Compound, System, Method, Remark, Result
Si in place of Hf paired with a vacancy of O at the 180° domain wall on (010) in polar orthorhombic (Pca21) HfO2, "with the tetragonal pattern reversed and the polar layers in register, which is locally Pbca, charge 0, defect at (0, 0, 0) and (0.25, -0.25, 0.25) of the non-polar parent's cell, 3-fold O site, one defect per 53 Å² of wall", LDA on r²SCAN+rVV10 geometries, not checked against measurements, "defect binding energy at the domain wall, where positive values favor binding 0.053 eV; magnitude of the defect energy difference between the two domains 0.001 eV"
polar orthorhombic Pca2₁ HfO2 with an O vacancy at the 180° domain wall on (110), "with the tetragonal pattern reversed and the polar layers in register, charge +2, defect at (0.25, 0.75, 0.25) of the non-polar parent's cell, 3-fold O site, one defect per 73 Å² of wall", PBEsol on r²SCAN+rVV10 geometries, "not checked against measurements; uncorrected for its images' field, which can attract the wall", "defect binding energy at the domain wall, where positive values favor binding 0.865 eV; magnitude of the defect energy difference between the two domains 0.000 eV"
substitutional Ta on the Nb site at the 180° (11-20) domain wall of LiNbO3 (R3c), "Y wall, q = 0, defect at rhombohedral fractional coordinates (0.5, 0.5, 0.5) of the non-polar parent, wall area per defect 82 Å²", LDA on r²SCAN+rVV10 geometries, not checked against measurements, "defect binding energy at the domain wall, where positive values favor binding 0.027 eV; magnitude of the defect energy difference between the two domains 0.001 eV"
O in place of N at the 180° domain wall on (10-10) in wurtzite AlN, "the zigzag inversion boundary IDB*, at -2% biaxial strain across the polar axis, charge +1, one defect per 92 Å² of wall", PBEsol on r²SCAN+rVV10 geometries, "not checked against measurements; uncorrected for its images' field, which can attract the wall", "defect binding energy at the domain wall, where positive values favor binding 0.150 eV; magnitude of the defect energy difference between the two domains 0.000 eV"
substitutional S_O defect at the (010) 180° domain wall of Pca2_1 Hf0.5Zr0.5O2, "with the tetragonal pattern reversed and the polar layers in register, which is locally Pbca, cations ordered in planes that alternate along c, charge 0, defect at (0.25, 0.75, 0.25) of the non-polar parent's cell, 3-fold O site, one defect per 53 Å² of wall", HSE06 on r²SCAN+rVV10 geometries, not checked against measurements, "defect binding energy at the domain wall, where positive values favor binding 0.076 eV; magnitude of the defect energy difference between the two domains 0.000 eV"
Al_Hf + V_O complex at the (010)-plane 180° domain wall in Pca2₁ orthorhombic HfO2, "wall: locally Pbca with tetragonal pattern reversed and polar layers in register, charge: +1, defect positions: (0, 0, 0) and (0.25, -0.25, -0.25) in nonpolar parent cell, site: O (CN 3), wall area per complex: 53 Å²", PBEsol on r²SCAN+rVV10 geometries, "not checked against measurements; uncorrected for its images' field, which can attract the wall", "defect binding energy at the domain wall, where positive values favor binding -0.004 eV; magnitude of the defect energy difference between the two domains 0.710 eV"
Sc in place of Al paired with Sc in place of Al at the 180° domain wall on (10-10) in wurtzite AlN, "the zigzag inversion boundary IDB*, charge 0, defect at (0.333, 0.667, 0) and (-0.333, 0.333, -0.5) of the non-polar parent's cell, one defect per 93 Å² of wall", r²SCAN on r²SCAN+rVV10 geometries, not checked against measurements, "defect binding energy at the domain wall, where positive values favor binding 0.144 eV; magnitude of the defect energy difference between the two domains 0.000 eV"
Mg_Ga–O_N complex at the 180° domain wall lying in the (10-10) plane of wurtzite GaN, "zigzag polarity-inversion boundary IDB*, defect charge 0, crystal coordinates (0.333, 0.667, 0) and (-0.333, 0.333, 0) on the nonpolar parent's axes, one defect per 99 Å² of interface", r²SCAN on r²SCAN+rVV10 geometries, not checked against measurements, "defect binding energy at the domain wall, where positive values favor binding 0.294 eV; magnitude of the defect energy difference between the two domains 0.000 eV"
proton bound to O at the 180° domain wall on (100) in tetragonal PbTiO3, "a, b lattice-matched to SrTiO3, defect charge +1 e, position (0, 0.5, 0.5) in fractions of the non-polar parent unit cell, 1 defect/65 Å² of domain wall", PBEsol on r²SCAN+rVV10 geometries, "not checked against measurements; uncorrected for its images' field, which can attract the wall", "defect binding energy at the domain wall, where positive values favor binding 0.197 eV; magnitude of the defect energy difference between the two domains 0.008 eV"
Sc in place of Ga paired with a vacancy of N at the 180° domain wall on (21-30) in wurtzite GaN, "an IDB* with a kink every 2½ cells, whose step moves those kinks, charge +1, defect at (0.333, 0.667, 0) and (0.333, 0.667, -0.5) of the non-polar parent's cell, one defect per 87 Å² of wall", HSE06 on r²SCAN+rVV10 geometries, "not checked against measurements; uncorrected for its images' field, which can attract the wall", "defect binding energy at the domain wall, where positive values favor binding 0.424 eV; magnitude of the defect energy difference between the two domains 0.012 eV"
Y_Hf + V_O complex at the (100)-plane 180° domain wall in Pca2₁ orthorhombic Hf0.5Zr0.5O2, "tetragonal pattern flipped across the wall, polar layers lined up, alternating cation planes stacked along c, complex in the +1 charge state occupying (0, 0, 0) and (0.25, -0.25, -0.25) of the nonpolar parent structure, 3-coordinated oxygen site, one complex every 51 Å² of wall", r²SCAN+rVV10, "not checked against measurements; the defect changes its form as the wall passes; a layer can be half reversed, so the wall's places are only nominal; a lower state, in which the wall leaves or distant rows reverse, isn't counted; the wall slides freely from some places; the wall is held partway through a step, so it depends on the defects' spacing; uncorrected for its images' field, which can attract the wall", "defect binding energy at the domain wall, where positive values favor binding 0.910 eV"
Al in place of Zr paired with a vacancy of O at the 180° domain wall on (010) in polar orthorhombic (Pca21) ZrO2, "with the tetragonal pattern reversed and the polar layers in register, which is locally Pbca, charge +1, defect at (0, 0, 0) and (-0.25, -0.25, 0.25) of the non-polar parent's cell, 3-fold O site, one defect per 54 Å² of wall", LDA on r²SCAN+rVV10 geometries, "not checked against measurements; uncorrected for its images' field, which can attract the wall", "defect binding energy at the domain wall, where positive values favor binding 0.035 eV; magnitude of the defect energy difference between the two domains 0.001 eV"
La_Hf + V_O complex at the (100)-plane 180° domain wall in Pca2₁ orthorhombic HfO2, "with the tetragonal pattern reversed and the polar layers in register, charge +1, defect at (0, 0, 0) and (0.25, -0.25, -0.25) of the non-polar parent's cell, 3-fold O site, one defect per 51 Å² of wall", PBEsol on r²SCAN+rVV10 geometries, "not checked against measurements; the wall slides freely from some places; the wall is held partway through a step, so it depends on the defects' spacing; uncorrected for its images' field, which can attract the wall", "defect binding energy at the domain wall, where positive values favor binding 0.890 eV"
substitutional N_O defect at the (100) 180° domain wall of Pca2_1 ZrO2, "with the tetragonal pattern reversed and the polar layers in register, charge -1, defect at (0.25, 0.75, 0.25) of the non-polar parent's cell, 3-fold O site, one defect per 51 Å² of wall", PBEsol on r²SCAN+rVV10 geometries, "not checked against measurements; the wall slides freely from some places; uncorrected for its images' field, which can attract the wall", "defect binding energy at the domain wall, where positive values favor binding 0.044 eV"
substitutional Hf_Zr defect at the (100) 180° domain wall of Pca2_1 ZrO2, "with the tetragonal pattern reversed and the polar layers in register, charge 0, defect at (0, 0, 0) of the non-polar parent's cell, one defect per 51 Å² of wall", r²SCAN+rVV10, not checked against measurements, "defect binding energy at the domain wall, where positive values favor binding 0.004 eV; magnitude of the defect energy difference between the two domains 0.000 eV"
substitutional Nb_Hf defect at the (100) 180° domain wall of Pca2_1 HfO2, "defect at (0, 0, 0) of the nonpolar prototype cell, charge state +1, one per 51 Å² of a wall that preserves the tetragonal pattern and polar-layer registry", HSE06 on r²SCAN+rVV10 geometries, "not checked against measurements; the fixed cell favours places midway through a step; uncorrected for its images' field, which can attract the wall", "defect binding energy at the domain wall, where positive values favor binding 0.082 eV"